Crystal & Space group & System & Functional & Result \\
\hline
trigonal ordered Ge0.625Si0.375 & No. 156 & at 1 GPa & Tersoff (force field) & volume 21.4 Å³ per atom \\
Li6CdCl8 & Fm-3m & - & DFT-PBE & Poisson's ratio (Hill average) 0.264; longitudinal speed of sound in a polycrystal 4.372 km/s; transverse speed of sound in a polycrystal 2.477 km/s; elastic Debye temperature 306.9 K \\
monoclinic ordered GeS1.25Te0.25Se0.5 & No. 8 & - & PET-MAD-S 1.6 (machine-learned potential) & volume 21.5 Å³ per atom \\
SnSe2 & - & two-dimensional crystal & DFT (LDA) & mean in-plane Young's modulus of the sheet 63.77 N/m \\